DFT results

bare, unpassivated (0001) surface of the α polymorph of Al2O3, surface Al atom (bonded to 3 O, and to F of the adsorbate; 0.2 Å above the adsorbate-free surface's top heavy atom) beside intact adsorbed CF3COOH, surface concentration Γ = 0.73 nm⁻²
functional: r²SCAN+rVV10
remark: at best metastable, as a reacted form is lower; a bond of the surface opens
length of the shortest aluminum–oxygen bond: 1.70 Å
largest bonded Al–O distance: 1.71 Å
substrate–adsorbate bond distance d(Al–F): 1.90 Å